Simulation summary

La₄TeSe₃At₄ (space group Cm, #8) | r2SCAN+D3(BJ) | average distance from La to its 4 nearest neighbors 3.017 angstrom
La₃YO₈ (space group Cm, #8) | HSE06 hybrid DFT | average distance from La to its 4 nearest neighbors 2.361 angstrom | average distance from Y to its 4 nearest neighbors 2.266 angstrom
LaY₃O₈ (space group Cm, #8) | HSE06 hybrid DFT | average distance from La to its 4 nearest neighbors 2.356 angstrom | average distance from Y to its 4 nearest neighbors 2.229 angstrom